Computed values

When germanium carbide (GeC) [Cm] is calculated with MACE-MPA-0 (machine-learned potential), the ΔHf is 0.69 eV per atom.
When CrCuInAl [P4mm] is calculated with DFT (PBE) (remark: not the ground state), the ΔHf is 0.09 eV per atom.
When lanthanum aluminum oxide (LaAlO3) [R-3] is calculated with DFT (PBEsol), the ΔHf is -3.13 eV per atom. Experimentally, LaAlO3 (perovskite, R-3c) has a formation enthalpy of -1801.6 kJ/mol, or -3.7345 eV/atom (298 K).
When PtCoSi [F-43m] is calculated with rSCAN (remark: doubtful: it includes the strain energy of another functional's geometry), the ΔHf is -0.49 eV per atom.
We ran LAK on Zr5VC4 [P-3m1] (remark: doubtful: it includes the strain energy of another functional's geometry) and found that its ΔHf is -0.63 eV per atom.
We ran PBE+D3(BJ) on HgBi2TiO6 [P4mm] and found that its ΔHf is -1.58 eV per atom.
We ran r2SCAN meta-GGA on Mg4Zn3O7 [R-3m] and found that its ΔHf is -2.40 eV per atom.
When GaAlO3 [R-3] is calculated with DFT (PBEsol), the ΔHf is -2.51 eV per atom.
When TaMo2 [Fmmm] is calculated with revTPSS (remark: doubtful: it includes the strain energy of another functional's geometry), the ΔHf is -0.08 eV per atom.
We ran optB88-vdW on InTaAs2Cl2 [Pm] and found that its ΔHf is -0.54 eV per atom.
When TmHoMnB2 [Pnma] is calculated with DFT (PBE), the ΔHf is -0.10 eV per atom.
When WTiO4 [P-6m2] is calculated with PBE+D3(BJ), the ΔHf is -2.19 eV per atom.